V3MoO6 in R3 was studied in r2SCAN+U+rVV10, where its density equals 5.44 g/cm³ and its energy above competing phases equals 14 meV/atom.

Within DFT (r2SCAN), ScTiAs in P4/nmm is found to have a density of 5.20 g/cm³, an energy above competing phases of -57 meV/atom, a cohesive energy of 4.98 eV/atom and a states at Fermi level of 0.78 per eV per atom.

LiSrYS3 in C2/m was studied in DFT (r2SCAN), where its density equals 3.43 g/cm³, its energy above competing phases equals 1 meV/atom and its cohesive energy equals 4.96 eV/atom.

Within DFT (r2SCAN), RbZr2Sb3O12 in R-3c is found to have a density of 4.06 g/cm³, an energy above competing phases of 179 meV/atom and a cohesive energy of 5.14 eV/atom.

Within r2SCAN+rVV10, Mg2TeI2 in R-3m is found to have a density of 4.61 g/cm³, an energy above competing phases of 19 meV/atom and a cohesive energy of 2.92 eV/atom.

Ba₁₆Zr₇RuO₃₂ in P4/mmm was studied in r2SCAN0, where its density equals 6.19 g/cm³ and its energy above competing phases equals -4 meV/atom.

Zr₂TaGe₂ in P4/mbm was studied in DFT (r2SCAN), where its density equals 9.20 g/cm³, its energy above competing phases equals 19 meV/atom, its cohesive energy equals 6.21 eV/atom and its states at Fermi level equals 0.35 per eV per atom.

Ta₄Tc in R3̄m was studied in DFT (r2SCAN), where its density equals 15.96 g/cm³, its energy above competing phases equals 45 meV/atom, its cohesive energy equals 7.84 eV/atom and its states at Fermi level equals 0.86 per eV per atom.

Within DFT (r2SCAN), Fe₁₄CoAl in R3m is found to have a density of 7.66 g/cm³, an energy above competing phases of 10 meV/atom, a cohesive energy of 4.68 eV/atom and a states at Fermi level of 0.48 per eV per atom.

Within DFT (r2SCAN), Sm5Ga2Bi in I4/mcm is found to have a density of 8.01 g/cm³, an energy above competing phases of 3 meV/atom and a states at Fermi level of 0.75 per eV per atom.

AgGaSnTe₄ in I4̄ was studied in r2SCAN+rVV10, where its density equals 5.79 g/cm³, its energy above competing phases equals 11 meV/atom and its cohesive energy equals 3.04 eV/atom.

mercury in P6/mmm was studied in DFT (r2SCAN), where its density equals 12.31 g/cm³, its energy above competing phases equals -4 meV/atom, its cohesive energy equals 0.47 eV/atom and its states at Fermi level equals 0.15 per eV per atom. Measurements on Hg (rhombohedral, R-3m) find a density of 14.24 g/cm³. Measurements on Hg (solid, R-3m) find a cohesive energy of 0.65 eV per atom (0 K).

Pd₅Au₂Ga in I4/mmm was studied in DFT (r2SCAN), where its density equals 13.42 g/cm³, its energy above competing phases equals 16 meV/atom, its cohesive energy equals 4.07 eV/atom and its states at Fermi level equals 0.75 per eV per atom.

ordered GeTe₀.₂Se₀.₈ in C2/m (non-spin-polarized) was studied in r2SCAN+rVV10, where its density equals 5.39 g/cm³ and its cohesive energy equals 3.56 eV/atom.

Bi₁₄CrO₂₄ in P1 was studied in DFT (r2SCAN), where its density equals 8.53 g/cm³, its energy above competing phases equals -2 meV/atom and its cohesive energy equals 4.03 eV/atom.

Within r2SCAN+rVV10, PbSnTe₂ in P4/mmm is found to have a density of 7.31 g/cm³, an energy above competing phases of 8 meV/atom and a cohesive energy of 3.27 eV/atom.

Within DFT-LDA, Nb15VN20 in Cm is found to have a density of 7.41 g/cm³, an energy above competing phases of 47 meV/atom and a states at Fermi level of 0.23 per eV per atom.

ZrBe₁₆Ge₁₅As₃₂ in P4̄ was studied in DFT (r2SCAN), where its density equals 4.84 g/cm³, its energy above competing phases equals 31 meV/atom and its cohesive energy equals 3.63 eV/atom.

Hf3Te2 in I4/mmm was studied in rev-vdW-DF2, where its density equals 10.72 g/cm³, its energy above competing phases equals -14 meV/atom and its states at Fermi level equals 0.48 per eV per atom.

Within DFT (r2SCAN), Mn₂FeB₂ in Cmmm is found to have a density of 6.86 g/cm³, an energy above competing phases of 67 meV/atom, a cohesive energy of 5.01 eV/atom and a states at Fermi level of 0.42 per eV per atom.

LiGeSbSe₃ in P3m1 was studied in r2SCAN+rVV10, where its density equals 5.31 g/cm³, its energy above competing phases equals 47 meV/atom and its cohesive energy equals 3.28 eV/atom.

Sr2ZnTeO6 in I4/m was studied in DFT (r2SCAN), where its density equals 6.14 g/cm³, its energy above competing phases equals 6 meV/atom and its cohesive energy equals 4.67 eV/atom.

BaNi12B6 in R-3m was studied in DFT-LDA, where its density equals 7.98 g/cm³, its energy above competing phases equals -28 meV/atom and its states at Fermi level equals 0.45 per eV per atom.

Within r2SCAN+rVV10, Sn₁₅RuTe₁₆ in R3m is found to have a density of 6.59 g/cm³, an energy above competing phases of 68 meV/atom, a cohesive energy of 3.31 eV/atom and a states at Fermi level of 0.02 per eV per atom.

Within DFT (r2SCAN), HfNi₆Si₄ in P6̄m2 is found to have a density of 8.12 g/cm³, an energy above competing phases of -3 meV/atom, a cohesive energy of 5.46 eV/atom and a states at Fermi level of 0.67 per eV per atom.

stannite Ag₂CdSnS₄ was studied in r2SCAN+rVV10, where its density equals 4.94 g/cm³, its energy above competing phases equals 13 meV/atom and its cohesive energy equals 3.36 eV/atom. Experimentally, Ag2CdSnS4 (orthorhombic) has a density of 4.9521 g/cm³ (X-ray density).

ScMn4Al8 in I4/mmm was studied in DFT (r2SCAN), where its density equals 4.10 g/cm³, its energy above competing phases equals 17 meV/atom, its cohesive energy equals 3.86 eV/atom and its states at Fermi level equals 0.27 per eV per atom.

Li2Ge2O5 in Ccc2 was studied in DFT (r2SCAN), where its density equals 3.52 g/cm³, its energy above competing phases equals 26 meV/atom and its cohesive energy equals 4.79 eV/atom.

Within DFT (r2SCAN), dihafnium nitride in P3̄m1 is found to have a density of 13.28 g/cm³, an energy above competing phases of -2 meV/atom, a cohesive energy of 7.27 eV/atom and a states at Fermi level of 0.72 per eV per atom.

Within DFT (r2SCAN), Al₅Si in Cmmm is found to have a density of 2.91 g/cm³, an energy above competing phases of 96 meV/atom, a cohesive energy of 3.68 eV/atom and a states at Fermi level of 0.36 per eV per atom.

CoZn₃ in I4/mmm was studied in DFT (r2SCAN), where its density equals 8.51 g/cm³.

Pt₂Bi₃ in P6₃/mmc was studied in DFT (r2SCAN), where its density equals 13.52 g/cm³, its energy above competing phases equals 72 meV/atom, its cohesive energy equals 3.85 eV/atom and its states at Fermi level equals 0.45 per eV per atom.